Calculated properties

Task: estimate the r2SCAN meta-GGA result for NbTeO$_5$ (P1, triclinic).
Answer: elastic constant (C44) 112 GPa, elastic constant (C55) 68.4 GPa, elastic constant (C66) 77.0 GPa, elastic constant (C14) -14.2 GPa, elastic constant (C15) -19.0 GPa and elastic constant (C16) 16.5 GPa

Q: What does r2SCAN meta-GGA give for CaMg$_2$FeH$_8$ (P$\bar{3}$m1, trigonal)?
A: The elastic constant (C11) is 139 GPa, the elastic constant (C12) is 26.2 GPa, the elastic constant (C13) is 25.8 GPa, the elastic constant (C33) is 107 GPa, the elastic constant (C44) is 49.7 GPa and the elastic constant (C14) is 1.2 GPa.

Task: estimate the r2SCAN meta-GGA result for Pb$_3$Ga$_{10}$GeO$_{20}$ (C2/m, monoclinic).
Answer: elastic constant (C46) -0.4 GPa

Task: estimate the r2SCAN meta-GGA result for Zr3Ir2CuGa2Al (Amm2).
Answer: elastic constant (C44) 81.7 GPa, elastic constant (C55) 102 GPa and elastic constant (C66) 97.6 GPa

Task: estimate the r2SCAN+rVV10 result for Sr$_2$BiGaSe$_5$ (Cmc2$_1$, orthorhombic).
Answer: elastic constant (C44) 18.1 GPa, elastic constant (C55) 38.5 GPa and elastic constant (C66) 25.8 GPa

Q: What does r2SCAN meta-GGA give for La$_3$ZnIn (Cmcm, orthorhombic)?
A: The elastic constant (C44) is 31.7 GPa, the elastic constant (C55) is 15.2 GPa and the elastic constant (C66) is 31.4 GPa.

Q: What does r2SCAN meta-GGA give for Sr$_2$ScZrO$_6$ (P2$_1$/c, monoclinic)?
A: The elastic constant (C46) is -1.4 GPa.

Task: estimate the r2SCAN meta-GGA result for Sc4Ti3O12 (P1).
Answer: elastic constant (C24) 2.1 GPa, elastic constant (C25) -3.9 GPa, elastic constant (C26) 45.4 GPa, elastic constant (C34) 26.7 GPa, elastic constant (C35) -1.9 GPa and elastic constant (C36) -12.4 GPa

Task: estimate the r2SCAN meta-GGA result for K$_3$In(IO$_3$)$_6$ (P$\bar{1}$, triclinic).
Answer: elastic constant (C45) 4.4 GPa, elastic constant (C46) -4.5 GPa and elastic constant (C56) -1.2 GPa

Q: What does r2SCAN meta-GGA give for CrNiRuRh (Pmmm)?
A: The elastic constant (C44) is 157 GPa, the elastic constant (C55) is 155 GPa and the elastic constant (C66) is 145 GPa.

Q: What does r2SCAN meta-GGA give for Zr$_8$Co$_2$Ni (C2/m, monoclinic)?
A: The elastic constant (C46) is 4.4 GPa.

Q: What does r2SCAN meta-GGA give for Sc3Al4 (Immm)?
A: The elastic constant (C11) is 120 GPa, the elastic constant (C12) is 54.5 GPa, the elastic constant (C13) is 39.1 GPa, the elastic constant (C22) is 180 GPa, the elastic constant (C23) is 42.0 GPa and the elastic constant (C33) is 190 GPa.

Q: What does r2SCAN+rVV10 give for BiSb$_3$Se$_6$ (P2$_1$/m, monoclinic)?
A: The elastic constant (C11) is 56.2 GPa, the elastic constant (C12) is 24.6 GPa, the elastic constant (C13) is 24.0 GPa, the elastic constant (C22) is 79.7 GPa, the elastic constant (C23) is 15.2 GPa and the elastic constant (C33) is 31.6 GPa.

Q: What does r2SCAN+rVV10 give for TaTe$_2$Br$_6$ (P$\bar{1}$, triclinic)?
A: The elastic constant (C44) is 10.5 GPa, the elastic constant (C55) is 9.0 GPa, the elastic constant (C66) is 5.8 GPa, the elastic constant (C14) is 1.4 GPa, the elastic constant (C15) is -2.8 GPa and the elastic constant (C16) is -1.6 GPa.

Task: estimate the r2SCAN+rVV10 result for FrIBr$_2$ (R$\bar{3}$m, rhombohedral).
Answer: elastic constant (C11) 25.7 GPa, elastic constant (C12) 9.8 GPa, elastic constant (C13) 3.7 GPa, elastic constant (C33) 41.3 GPa, elastic constant (C44) 5.4 GPa and elastic constant (C14) 2.9 GPa

Q: What does r2SCAN meta-GGA give for GdMgPt (P-62m)?
A: The elastic constant (C11) is 118 GPa, the elastic constant (C12) is 68.8 GPa, the elastic constant (C13) is 77.3 GPa, the elastic constant (C33) is 112 GPa and the elastic constant (C44) is 39.9 GPa.

Q: What does r2SCAN meta-GGA give for SrRh$_4$Sb$_{12}$ (Im$\bar{3}$, cubic)?
A: The elastic constant (C11) is 178 GPa, the elastic constant (C12) is 49.5 GPa and the elastic constant (C44) is 39.8 GPa.

Task: estimate the r2SCAN meta-GGA result for Pd$_2$Ag$_3$Au$_4$ (C2/m, monoclinic).
Answer: elastic constant (C46) -3.2 GPa

Q: What does r2SCAN meta-GGA give for BaMn2AsN2 (P-1)?
A: The elastic constant (C11) is 143 GPa, the elastic constant (C12) is 23.6 GPa, the elastic constant (C13) is 19.3 GPa, the elastic constant (C22) is 71.9 GPa, the elastic constant (C23) is 28.8 GPa and the elastic constant (C33) is 69.6 GPa.

Q: What does r2SCAN meta-GGA give for Ho8Rh5C12 (C2/m)?
A: The elastic constant (C46) is 8.5 GPa.

Q: What does r2SCAN+rVV10 give for CuC$_2$O$_2$N$_2$H$_{10}$Cl$_2$ (P$\bar{1}$, triclinic)?
A: The elastic constant (C11) is 43.3 GPa, the elastic constant (C12) is 11.6 GPa, the elastic constant (C13) is 8.4 GPa, the elastic constant (C22) is 37.3 GPa, the elastic constant (C23) is 19.1 GPa and the elastic constant (C33) is 43.0 GPa.

Q: What does r2SCAN meta-GGA give for Ag$_2$ZnGaS$_4$ (I$\bar{4}$, tetragonal)?
A: The elastic constant (C16) is 0.0 GPa.

Q: What does r2SCAN+U give for NiV$_3$(PO$_4$)$_6$ (P1, triclinic)?
A: The elastic constant (C44) is 43.9 GPa, the elastic constant (C55) is 29.8 GPa, the elastic constant (C66) is 48.7 GPa, the elastic constant (C14) is 5.7 GPa, the elastic constant (C15) is 3.9 GPa and the elastic constant (C16) is 6.6 GPa.

Task: estimate the r2SCAN meta-GGA result for La$_3$Mg$_2$Au$_3$Sn (Amm2, orthorhombic).
Answer: elastic constant (C44) 25.2 GPa, elastic constant (C55) 30.6 GPa and elastic constant (C66) 35.0 GPa